At the r2SCAN level, InGaZnO₄ with an amorphous structure (defect-free) (remark: such values missed their lab check; a learned potential made the glass) shows a ¹⁷O C_Q magnitude averaged over sites and over 8 quenched models of 3.62 MHz, a mean ¹⁷O QCC magnitude (C_Q, lowest of 8 quenched configurations) of 3.27 MHz, a mean ¹⁷O QCC magnitude (C_Q, highest of 8 quenched configurations) of 3.85 MHz, a scatter (1σ) of the mean size of the quadrupole coupling C_Q of ¹⁷O (over 8 quenched samples) of 0.18 MHz, a mean size of the quadrupole coupling C_Q of ⁶⁷Zn (mean over 8 quenched samples) of 22.2 MHz and a mean size of the quadrupole coupling C_Q of ⁶⁷Zn (lowest of 8 quenched samples) of 19.5 MHz. At the HSE06 on r²SCAN geometries level, the 90 O atoms in amorphous 1:1:2 indium-gallium-zinc oxide (defect-free, quenched sample 1) (remark: such values missed their lab check; a learned potential made the glass) shows an average absolute nuclear quadrupole coupling constant C_Q of ¹⁷O across all sites of 3.67 MHz, an average absolute nuclear quadrupole coupling constant (C_Q) of ¹⁷O for the 40 sites with 3-fold metal coordination of 4.87 MHz and an average absolute nuclear quadrupole coupling constant (C_Q) of ¹⁷O for the 50 sites with 4-fold metal coordination of 2.70 MHz. At the HSE06 on r²SCAN geometries level, the 108 O atoms in a-InGaO (In:Ga = 1:1) (defect-free, quenched sample 1) (remark: such values missed their lab check; a learned potential made the glass) shows an average absolute nuclear quadrupole coupling constant C_Q of ¹⁷O across all sites of 4.29 MHz, an average absolute nuclear quadrupole coupling constant (C_Q) of ¹⁷O for the 68 sites with 3-fold metal coordination of 5.20 MHz and an average absolute nuclear quadrupole coupling constant (C_Q) of ¹⁷O for the 40 sites with 4-fold metal coordination of 2.74 MHz. At the HSE06 on r²SCAN geometries level, the 90 O atoms in amorphous 5:1:6 indium-gallium-zinc oxide (defect-free, quenched sample 4) (remark: such values missed their lab check; a learned potential made the glass) shows an average absolute nuclear quadrupole coupling constant C_Q of ¹⁷O across all sites of 3.21 MHz, an average absolute nuclear quadrupole coupling constant (C_Q) of ¹⁷O for the 23 sites with 3-fold metal coordination of 4.66 MHz and an average absolute nuclear quadrupole coupling constant (C_Q) of ¹⁷O for the 65 sites with 4-fold metal coordination of 2.75 MHz. According to r2SCAN, the 90 O atoms in a-InZnO (In:Zn = 1:1) (defect-free, quenched sample 4) (remark: such values missed their lab check; a learned potential made the glass) has an average absolute nuclear quadrupole coupling constant C_Q of ¹⁷O across all sites of 2.56 MHz, an average absolute nuclear quadrupole coupling constant (C_Q) of ¹⁷O for the 13 sites with 3-fold metal coordination of 4.14 MHz, an average absolute nuclear quadrupole coupling constant (C_Q) of ¹⁷O for the 73 sites with 4-fold metal coordination of 2.30 MHz and an average absolute nuclear quadrupole coupling constant (C_Q) of ¹⁷O for the 4 sites with 5-fold metal coordination of 2.27 MHz. According to LAK on r²SCAN geometries, the 102 O atoms in a-InZnO (In:Zn = 5:1) (defect-free, quenched sample 2) (remark: such values missed their lab check; a learned potential made the glass) has an average absolute nuclear quadrupole coupling constant C_Q of ¹⁷O across all sites of 2.77 MHz, an average absolute nuclear quadrupole coupling constant (C_Q) of ¹⁷O for the 30 sites with 3-fold metal coordination of 4.10 MHz and an average absolute nuclear quadrupole coupling constant (C_Q) of ¹⁷O for the 71 sites with 4-fold metal coordination of 2.24 MHz. According to r2SCAN, the 96 O atoms in amorphous 4:2:3 indium-gallium-zinc oxide (defect-free, quenched sample 6) (remark: such values missed their lab check; a learned potential made the glass) has an average absolute nuclear quadrupole coupling constant C_Q of ¹⁷O across all sites of 3.50 MHz, an average absolute nuclear quadrupole coupling constant (C_Q) of ¹⁷O for the 46 sites with 3-fold metal coordination of 4.69 MHz and an average absolute nuclear quadrupole coupling constant (C_Q) of ¹⁷O for the 49 sites with 4-fold metal coordination of 2.40 MHz. According to HSE06 on r²SCAN geometries, amorphous 1:3:2 indium-gallium-zinc oxide (defect-free) (remark: such values missed their lab check; a learned potential made the glass) has a ¹⁷O C_Q magnitude averaged over sites and over 6 quenched models of 4.38 MHz, a mean ¹⁷O QCC magnitude (C_Q, lowest of 6 quenched configurations) of 4.05 MHz, a mean ¹⁷O QCC magnitude (C_Q, highest of 6 quenched configurations) of 4.60 MHz, a scatter (1σ) of the mean size of the quadrupole coupling C_Q of ¹⁷O (over 6 quenched samples) of 0.18 MHz, a mean size of the quadrupole coupling C_Q of ⁶⁷Zn (mean over 6 quenched samples) of 22.4 MHz and a mean size of the quadrupole coupling C_Q of ⁶⁷Zn (lowest of 6 quenched samples) of 20.6 MHz. According to r2SCAN, amorphous 2:1:1 indium-gallium-zinc oxide (defect-free) (remark: such values missed their lab check; a learned potential made the glass) has a ¹⁷O C_Q magnitude averaged over sites and over 7 quenched models of 3.55 MHz, a mean ¹⁷O QCC magnitude (C_Q, lowest of 7 quenched configurations) of 3.32 MHz, a mean ¹⁷O QCC magnitude (C_Q, highest of 7 quenched configurations) of 3.79 MHz, a scatter (1σ) of the mean size of the quadrupole coupling C_Q of ¹⁷O (over 7 quenched samples) of 0.18 MHz, a mean size of the quadrupole coupling C_Q of ⁶⁷Zn (mean over 7 quenched samples) of 22.7 MHz and a mean size of the quadrupole coupling C_Q of ⁶⁷Zn (lowest of 7 quenched samples) of 20.0 MHz. According to r²SCAN with semicore states, the 108 O atoms in a-InGaO (In:Ga = 2:1) (defect-free, quenched sample 1) (remark: such values missed their lab check; a learned potential made the glass) has an average absolute nuclear quadrupole coupling constant C_Q of ¹⁷O across all sites of 3.90 MHz, an average absolute nuclear quadrupole coupling constant (C_Q) of ¹⁷O for the 60 sites with 3-fold metal coordination of 4.90 MHz and an average absolute nuclear quadrupole coupling constant (C_Q) of ¹⁷O for the 48 sites with 4-fold metal coordination of 2.64 MHz. At the HSE06 on r²SCAN geometries level, the 108 O atoms in Ga₂O₃ with an amorphous structure (defect-free, quenched sample 1) (remark: such values missed their lab check; a learned potential made the glass) shows an average absolute nuclear quadrupole coupling constant C_Q of ¹⁷O across all sites of 5.27 MHz, an average absolute nuclear quadrupole coupling constant (C_Q) of ¹⁷O for the 98 sites with 3-fold metal coordination of 5.43 MHz and an average absolute nuclear quadrupole coupling constant (C_Q) of ¹⁷O for the 9 sites with 4-fold metal coordination of 3.32 MHz. At the r2SCAN level, the 90 O atoms in a-GaZnO (Ga:Zn = 1:1) (defect-free, quenched sample 1) (remark: such values missed their lab check; a learned potential made the glass) shows an average absolute nuclear quadrupole coupling constant C_Q of ¹⁷O across all sites of 4.22 MHz, an average absolute nuclear quadrupole coupling constant (C_Q) of ¹⁷O for the 55 sites with 3-fold metal coordination of 5.08 MHz and an average absolute nuclear quadrupole coupling constant (C_Q) of ¹⁷O for the 33 sites with 4-fold metal coordination of 2.77 MHz. According to LAK on r²SCAN geometries, the 96 O atoms in amorphous 3:1:2 indium-gallium-zinc oxide (defect-free, quenched sample 1) (remark: such values missed their lab check; a learned potential made the glass) has an average absolute nuclear quadrupole coupling constant C_Q of ¹⁷O across all sites of 3.15 MHz, an average absolute nuclear quadrupole coupling constant (C_Q) of ¹⁷O for the 38 sites with 3-fold metal coordination of 4.43 MHz and an average absolute nuclear quadrupole coupling constant (C_Q) of ¹⁷O for the 58 sites with 4-fold metal coordination of 2.31 MHz. According to r2SCAN, the 91 O atoms in amorphous 2:1:2 indium-gallium-zinc oxide (defect-free, quenched sample 2) (remark: such values missed their lab check; a learned potential made the glass) has an average absolute nuclear quadrupole coupling constant C_Q of ¹⁷O across all sites of 3.04 MHz, an average absolute nuclear quadrupole coupling constant (C_Q) of ¹⁷O for the 29 sites with 3-fold metal coordination of 4.58 MHz and an average absolute nuclear quadrupole coupling constant (C_Q) of ¹⁷O for the 61 sites with 4-fold metal coordination of 2.34 MHz. At the r²SCAN with semicore states level, the 98 O atoms in amorphous 2:2:1 indium-gallium-zinc oxide (defect-free, quenched sample 1) (remark: such values missed their lab check; a learned potential made the glass) shows an average absolute nuclear quadrupole coupling constant C_Q of ¹⁷O across all sites of 4.10 MHz, an average absolute nuclear quadrupole coupling constant (C_Q) of ¹⁷O for the 60 sites with 3-fold metal coordination of 5.01 MHz and an average absolute nuclear quadrupole coupling constant (C_Q) of ¹⁷O for the 38 sites with 4-fold metal coordination of 2.66 MHz. At the r²SCAN with semicore states level, the 96 O atoms in amorphous 5:1:3 indium-gallium-zinc oxide (defect-free, quenched sample 1) (remark: such values missed their lab check; a learned potential made the glass) shows an average absolute nuclear quadrupole coupling constant C_Q of ¹⁷O across all sites of 2.79 MHz, an average absolute nuclear quadrupole coupling constant (C_Q) of ¹⁷O for the 23 sites with 3-fold metal coordination of 4.15 MHz and an average absolute nuclear quadrupole coupling constant (C_Q) of ¹⁷O for the 73 sites with 4-fold metal coordination of 2.37 MHz.